Computed values

Calculations on KAs4O6I [P6/mmm] (+1% biaxial strain parallel to (0001)) with PBE yield an average electron effective mass of 0.37 m_e.
With PBEsol, we obtain for Ga3PAs2 [I-4m2] an average electron effective mass of 0.05 m_e.